the reaction cyclo[CH(O)CHCHCHCHCH]* → cyclo[CCHCH(O)CHCHCH]* + H* on Ru(0001) by r2SCAN+rVV10//rev-vdW-DF2 (remark: not checked against measurements) → energy of reaction with all species adsorbed separately 0.29 eV
wurtzite GaN with B on 8.33% of the cation sites, (0001) film at +2% biaxial strain, one quasi-random Ga44B4N48 cell, single domain by r2SCAN+rVV10 → e33^clamped-ion -0.79 C/m2, ionic contribution to the piezoelectric coefficient e33 1.71 C/m2, elastic constant C33 without internal-strain relaxation 458 GPa
amorphous SiO2 with 4.1 OH per nm², reaction O-H* + SiH2(NHtBu)2 → O-SiH(NHtBu)2* + H2 (first ligand exchange), 1.45 nm² cell by RPBE//r2SCAN+rVV10 (remark: not checked against measurements; one patch of a glass that a learned potential made) → energy of adsorption of the unreacted species (exothermic taken as negative) 0.17 eV, energy of the separated products relative to the separated reactants -0.65 eV, energy of reaction ΔEr at the most favourable site studied (reactants and products both separated) -0.84 eV, relative energy of the adsorbed product state before desorption (separated reactants = 0) -0.61 eV, desorption energy of the gaseous byproduct -0.04 eV
In-Ga-Zn oxide (amorphous, 2:1:1 metal atomic ratio), O atom (bonded to 1 In, 1 Ga and 1 Zn; 2.77 Å from the defect) at an O vacancy holding two H (charge 0; as two H on metals; the missing O was bonded to 1 In, 1 Ga and 1 Zn; nearest metals Zn at 1.5 Å, Ga at 2.0 Å, In at 2.2 Å, Ga at 2.8 Å and Zn at 3.7 Å) by LAK on r2SCAN geometries (remark: such values missed their lab check; a learned potential made the glass) → ¹⁷O quadrupole coupling constant (C_Q) 3.54 MHz
Pd4 cluster adsorbed on clean AlN(10-10), no reaction with the surface by GGA-PBEsol (remark: the same calculation in r2SCAN+rVV10 missed its lab check) → energy of the heaped or upright form less the flat-lying form 0.06 eV
formation of AlH₂* and N(CH₃)₂* from AlH₂(N(CH₃)₂)* on the RuAl(100) surface terminated by Al atoms by harmonic transition-state theory on rev-vdW-DF2 (remark: this method missed its lab check on barriers) → lg(k_fwd/s⁻¹) at 200 °C 1.7, lg(k_fwd/s⁻¹) at 300 °C 3.6, lg(k_fwd/s⁻¹) at 400 °C 5.0, base-10 logarithm of the per-site reverse rate constant in s⁻¹ at 300 °C and unit coverages 9.3, log10 of the reactive sticking coefficient at 300 °C 0.0
gas-phase dissociation SiF3(SMe) → SiF3 + SMe by ωB97M-V//ωB97X-D3(BJ) (remark: not checked against measurements) → bond dissociation energy at 0 K 4.06 eV
the gas-phase oxidative addition RhCl(PF3) + CH4 → RhH(CH3)Cl(PF3) by transition-state theory with Eckart tunneling on CCSD(T)//ωB97X-D3(BJ) (remark: the same calculation in ωB97M-V missed its lab check on rates; needs a change of spin, so may be far slower; may be far slower at low pressure; its basis overbinds saddles with such heavy atoms, so the barrier is probably too low) → log10 k (k in cm³ molecule⁻¹ s⁻¹, 100 °C, singlet path, high-pressure limit) -10.8, log10 k (k in cm³ molecule⁻¹ s⁻¹, 200 °C, singlet path, high-pressure limit) -11.3, log10 k (k in cm³ molecule⁻¹ s⁻¹, 300 °C, singlet path, high-pressure limit) -11.5, log10 k (k in cm³ molecule⁻¹ s⁻¹, 400 °C, singlet path, high-pressure limit) -11.6
wurtzite zinc(II) oxide, Ar interstitial (Arᵢ) by DD-RSH-CAM (remark: a lower state may be missing; the carriers may be the host's own; this method missed its lab check on levels) → zero-phonon line for electron capture in charge state +1 2.21 eV, dFC (electron capture, initial charge state +1) 1.25 eV, average phonon energy for electron capture in charge state +1 54 meV, lower bound on the electron–phonon coupling strength (Huang–Rhys S) for electron capture at defect charge +1 23.0, classical barrier for nonradiative electron capture in the +1 charge state 0.18 eV, PL peak position for radiative electron capture by the +1 charge state 0.96 eV
the gas-phase dissociative ionization e⁻ + Fe(CO)4(NH3) → Fe(CO)4⁺ + NH3 + 2 e⁻ by PBE0-D3(BJ)//ωB97X-D3(BJ) (remark: not checked against measurements; the double hybrid and the other functionals disagree; a ground state's spin is unsure) → thermochemical threshold Eth(0 K) 8.21 eV
Co(CH3NC(CH3)NCH2) adsorbed on Co/Si-terminated CoSi(100) precovered with 6.8 SiCl per nm², 1.17 nm² cell by rev-vdW-DF2 (remark: this method missed its lab check on clean surfaces; the layer has a lower arrangement that the search missed) → energy of formation from Co(s), CH₄(g), NH₃(g) and H₂(g) 4.22 eV
silicon-I, I at a substitutional site (ISi), defect charge of +1 by GGA-PBEsol (remark: rough, as its electronic state depends on the k-points) → interatomic separation r(I-Si) for the 4 Si atoms closest to I 2.80 angstrom, stretching force constant between iodine and each of its 4 nearest silicon atoms 1.1 eV/Å²
tantalum metal (space group Im-3m, no. 229), under hydrostatic tension by r²SCAN (remark: past the first instability in r2SCAN) → energy change ΔE from the unstrained state at 8% average linear strain 535.2 meV atom⁻¹, energy change ΔE from the unstrained state at 10% average linear strain 794.6 meV atom⁻¹, energy change ΔE from the unstrained state at 12% average linear strain 1087.3 meV atom⁻¹, energy change ΔE from the unstrained state at 14% average linear strain 1406.7 meV atom⁻¹, energy change ΔE from the unstrained state at 16% average linear strain 1746.6 meV atom⁻¹, energy change ΔE from the unstrained state at 18% average linear strain 2101.6 meV atom⁻¹
gas-phase dissociation GeH(OMe)3 → Ge(OMe)3 + H by B2GP-PLYP-D3(BJ)//ωB97X-D3(BJ) (remark: not checked against measurements) → bond dissociation energy at 0 K 3.43 eV
one Ir atom on free-standing monolayer 1H-MoS2 with a 21.8° tilt boundary of pentagons and heptagons, with S-S bonds by rev-vdW-DF2 on r2SCAN+rVV10 geometries (remark: not checked against measurements; the path didn't fully converge; assumes that the spin changes freely; leaving the opening costs more) → permeation barrier across the sheet, referenced to the lowest-energy site 1.91 eV
gaseous ZnEt(SMe2), name: (dimethyl sulfide)(ethyl)zinc by ωB97M-V//ωB97X-D3(BJ) (remark: not checked against measurements) → adiabatic ionization energy 4.95 eV
the aqueous conversion of [WO2(C3H2O4)(OH)2]²⁻ (distorted octahedral, singlet, ligand bound by 2 carboxyl O) to [WO3(C3H2O4)]²⁻ (trigonal bipyramidal, singlet, ligand bound by 2 carboxyl O), balanced by liquid water; ligand, in any protonation state: malonate by r2SCAN-D4/SMD//B3LYP-D4 with no outer waters (remark: not checked against measurements) → standard Gibbs energy difference (products − reactants) at 25 °C 14.0 kJ/mol
ferroelectric o-phase (Pca21) Hf₀.₅Zr₀.₅O₂ (111) layer between two grounded Ru (0001) contacts, 6 cation planes thick, ordered alloy, at +1% biaxial strain, hcp Ru strained to fit the film, abrupt single-domain model, polarization counted from cubic fluorite by PBEsol on r2SCAN+rVV10 geometries (remark: the same calculation in r2SCAN+rVV10 missed its lab check; includes any change in the interface's bonding) → electron barrier change ΔΦn upon polarization switching (away from the electrode minus toward it) -0.18 eV
CH3C(CH2)CH3 adsorbed on Mo(321) by rev-vdW-DF2 → d(C_ads–Mo_surf), shortest 2.20 angstrom, r_max(C–C), adsorbate-internal bonds 1.52 angstrom
Br-doped 2H-MoS₂ (P63/mmc, 6.25% of S sites substituted, 2.3×10²¹ cm⁻³), layered bulk, neutral dopants in a periodic supercell, undoped r2SCAN+rVV10 lattice parameters, without SOC by r2SCAN on r2SCAN+rVV10 geometries (remark: not checked against measurements; its carriers are neither clearly free nor bound) → energy of the conduction valley at K relative to the band edge (undoped host) 0.064 eV, change on doping in the energy of the conduction valley at K relative to the band edge 0.185 eV
monoclinic hafnia, Si–vacancy defect pair (SiHf–VO), charge -1, spin 1/2, on the O site with 3 Hf at a mean 2.08 Å, about C1 symmetry, nucleus: O with 3 Hf at 2.04 to 2.14 Å, 2.88 Å from the atom with the most spin by PBEsol on HSE06 geometries → ¹⁷O A_iso -14.0 MHz, b(¹⁷O) in A∥ = a + 2b -1.30 MHz, CQ(¹⁷O) -0.93 MHz, ∫(ρ↑ − ρ↓) dV over the atom's Voronoi cell 0.022 electrons
wurtzite gallium(III) nitride, Co interstitial (Coᵢ), most stable geometry for each charge state by r²SCAN (remark: not checked against measurements) → (2+/+) defect level above the top of the valence band 0.47 eV, rate of change with pressure of ET − EV for the (+2/+1) level -12 meV/GPa, pressure derivative of the (+2/+1) level depth below the conduction-band minimum 47 meV/GPa
Ir(111) with one fcc-bound O atom per four top-layer Ir atoms (2×2 periodicity), C atom (in C6H15O3Si; bonded to 2 H, O and C; C-O 1.42 Å, C-C 1.51 Å; one of 2 alike) of reacted Si(OEt)4 (split into C6H15O3Si (on Ir and O) and C2H5O (on Ir)), adsorbed at a surface density of 0.98 × 10¹⁴ per cm² by r2SCAN ΔSCF on r2SCAN+rVV10 geometries (remark: its lab check passed, but had no case like this; other products may be lower) → C 1s core-electron binding energy (CEBE) from EF on a scale anchored to one measured line 285.63 eV
free pair of neutral potassium and titanium atoms, lowest-energy state found, classical scattering from the repulsive branch, as a function of c.m. collision energy by scalar-relativistic ωB97M-V (remark: not checked against measurements) → momentum-transfer cross section at 100 eV 3.48 Å², momentum-transfer cross section at 300 eV 1.96 Å², momentum-transfer cross section at 1000 eV 0.957 Å², momentum-transfer cross section at 3000 eV 0.434 Å²